Within DFT (PBEsol), Sn6SiGe3 [Imm2] is found to have a formation energy of 0.1 eV/atom.

Within hybrid DFT (HSE06), BaLu$_2$O$_4$ [Fd$\bar{3}$m, no. 227] is found to have a formation energy of -3.4 eV/atom.

Within DFT (PBEsol), Pt$_2$PdSn$_6$ [P$\bar{3}$m1, no. 164] is found to have a formation energy of -0.5 eV/atom.

Zr$_2$WTiTe$_8$ [C2/m, no. 12] was studied in r²SCAN+rVV10, where its formation energy equals -0.7 eV/atom.

Within DFT (PBEsol), V3MoB4 [Pm] is found to have a formation energy of -0.8 eV/atom.

SnGe$_3$Pb$_3$C$_3$ [R3m, no. 160] was studied in r²SCAN+rVV10, where its formation energy equals 1.1 eV/atom.

Within DFT-LDA, Y$_3$Lu$_3$Ru$_4$Ni$_2$ [I4/mmm, no. 139] (remark: doubtful: it includes the strain energy of another functional's geometry) is found to have a formation energy of -0.4 eV/atom.

Within GAM, ordered ScP$_{0.2}$As$_{0.8}$ [Immm, no. 71] (remark: doubtful: it includes the strain energy of another functional's geometry) is found to have a formation energy of -0.8 eV/atom.

Ca$_3$Zn$_2$Ga [P$\bar{3}$m1, no. 164] was studied in WC (remark: doubtful: it includes the strain energy of another functional's geometry), where its formation energy equals -0.3 eV/atom.

Within DFT-LDA, TlI-type thallium bromide (remark: doubtful: it includes the strain energy of another functional's geometry) is found to have a formation energy of -0.9 eV/atom. In experiments on TlBr (Pm-3m), the formation enthalpy is -173.2 kJ/mol (298.15 K).

Within DFT (PBEsol), IrAg2Zn6 [C2/m] is found to have a formation energy of -0.1 eV/atom.

Within r²SCAN+rVV10, a 2D slab of MnSnSe$_4$ [P2/m, no. 10] (1 layer) is found to have a formation energy of -0.5 eV/atom.

Within DFT (PBEsol), ordered In$_{0.4}$Ga$_{0.4}$Al$_{0.2}$As [I$\bar{4}$m2, no. 119] is found to have a formation energy of -0.3 eV/atom.

Hf$_4$S [P2/c, no. 13] was studied in DFT (r2SCAN), where its formation energy equals -0.6 eV/atom.

Hf3IrAl3Si2 [P-62m] was studied in DFT (PBEsol), where its formation energy equals -0.7 eV/atom.

Within hybrid DFT (HSE06), CsICl6 [R-3m] is found to have a formation energy of -0.6 eV/atom.

Within DFT (PBEsol), AlGa$_3$Se$_2$S$_2$Te$_2$ [P1] is found to have a formation energy of -0.6 eV/atom.

Within rSCAN, Ag$_2$AuVSe$_4$ [P$\bar{4}$2m, no. 111] is found to have a formation energy of -0.4 eV/atom.

Within DFT (PBEsol), Cr$_3$GaC [Cmcm, no. 63] is found to have a formation energy of -0.1 eV/atom.

Si4C3Ge [Pmc21] was studied in r²SCAN+SOC (remark: doubtful: it includes the strain energy of another functional's geometry), where its formation energy equals 0.0 eV/atom.

Ti$_2$RuAu [P4/mmm, no. 123] was studied in r²SCAN+SOC, where its formation energy equals -0.6 eV/atom.

Within PET-OMAD-S (machine-learned potential), Pb2GeSe4 [Ama2] is found to have a formation energy of -0.4 eV/atom.

Within DFT (PBEsol), Ag$_2$SiAs$_2$ [I$\bar{4}$2d, no. 122] is found to have a formation energy of 0.0 eV/atom.

Within r²SCAN+D3(BJ), a 2D slab of MgSnAt$_4$ [C2/m, no. 12] (1 layer) is found to have a formation energy of -0.9 eV/atom.

Within DFT-LDA, ordered Sc$_2$In$_{0.5}$Al$_{0.5}$ [P$\bar{6}$m2, no. 187] (remark: doubtful: it includes the strain energy of another functional's geometry) is found to have a formation energy of -0.4 eV/atom.

Au$_2$In$_3$ [P$\bar{3}$m1, no. 164] was studied in DFT (PBEsol), where its formation energy equals -0.2 eV/atom.

Within DFT (PBEsol), La$_2$TeS$_2$ [Fddd, no. 70] is found to have a formation energy of -1.9 eV/atom.

Within DFT (PBEsol), La$_3$CoAl$_3$Si$_2$ [P$\bar{6}$2m, no. 189] is found to have a formation energy of -0.6 eV/atom.

HfGeO4 [I41/a] was studied in DFT (PBEsol), where its formation energy equals -2.7 eV/atom.

Within DFT (r2SCAN), Sn$_2$GeSe$_3$ [P3m1, no. 156] is found to have a formation energy of -0.3 eV/atom.

Within DFT (r2SCAN), IrPt$_3$Ni$_3$ [R$\bar{3}$, no. 148] is found to have a formation energy of 0.0 eV/atom.

Within hybrid DFT (HSE06), Ba$_3$Sr$_2$SnS$_6$ [C2, no. 5] is found to have a formation energy of -2.0 eV/atom.